formula  space group  method  calculated excess of the smallest direct bandgap over the fundamental bandgap at the DD-RSH-CAM level [eV]
cubic Ni3Hf3Sb4  I-43d, #220  DD-RSH-CAM with spin-orbit coupling  0.27
orthorhombic NbTaO5  Pnma, #62  DD-RSH-CAM with spin-orbit coupling  0.00
tetragonal In5AgTe8  P-42m, #111  DD-RSH-CAM with spin-orbit coupling  0.00
cubic Be3ZnTe4  P-43m, #215  DD-RSH-CAM with spin-orbit coupling  0.00
Na5AsS4Br2  Amm2  DD-RSH-CAM with spin-orbit coupling  0.03
ZnScGaO4  R3m  DD-RSH-CAM with spin-orbit coupling  0.00
orthorhombic magnesium aluminum oxide (MgAl2O4)  Imma, #74  DD-RSH-CAM  0.00
rhombohedral NiMgF6  R-3, #148  DD-RSH-CAM  0.22